Simulation summary

DFT (PBEsol) predicts that a C14 Laves phase CaLi$_{2}$(10$\bar{1}$0) slab (space group P6$_{3}$/mmc) (10.6 Å thick film) has a mean distance to the nearest neighbour of 3.170 Å, a distance between the film's outermost nuclei of 8.773 Å and a shortest distance between two atoms of 2.997 Å.
DFT (PBEsol) predicts that a hexagonal LaScO$_{3}$(10$\bar{1}$0) slab (space group P6$_{3}$/mmc) (6.5 Å thick film) has a mean distance to the nearest neighbour of 2.087 Å, a distance between the film's outermost nuclei of 5.270 Å and a shortest distance between two atoms of 1.960 Å.
DFT (PBEsol) predicts that a hexagonal La$_{2}$Ni$_{2}$I(11$\bar{2}$0) slab (space group P$\bar{6}$m2) (4.1 Å thick film) has a mean distance to the nearest neighbour of 2.641 Å, a distance between the film's outermost nuclei of 2.632 Å and a shortest distance between two atoms of 2.292 Å.
DFT (r2SCAN) predicts that a hexagonal LuAl$_{3}$(0001) slab (space group P6$_{3}$/mmc) (4.6 Å thick film) has a mean distance to the nearest neighbour of 2.724 Å, a distance between the film's outermost nuclei of 2.348 Å and a shortest distance between two atoms of 2.675 Å.
DFT (PBEsol) gives the (100) surface of CaZn2Ge2 (space group P4/nmm) (4.2 Å film) a mean distance to the nearest neighbour of 2.628 Å, a distance between the film's outermost nuclei of 2.500 Å and a shortest distance between two atoms of 2.505 Å.
DFT (PBE) predicts that a cubic TiS$_{2}$(001) slab (space group Fd$\bar{3}$m) (7.2 Å thick film) has a mean distance to the nearest neighbour of 2.352 Å, a distance between the film's outermost nuclei of 5.337 Å and a shortest distance between two atoms of 2.313 Å.
DFT (PBEsol) gives an orthorhombic CsSrBr$_{3}$(001) slab (space group Pnma) (4.0 Å thick film) a mean distance to the nearest neighbour of 3.031 Å, a distance between the film's outermost nuclei of 2.444 Å and a shortest distance between two atoms of 2.877 Å.
PBE+D3(BJ) predicts that a two-dimensional crystal of rhombohedral Sb$_{2}$Se$_{2}$Te (space group R3m) (1-layer-thick film) has a mean distance to the nearest neighbour of 2.904 Å, a height between the outermost atoms of 6.984 Å and a lattice constant a of 4.084 Å.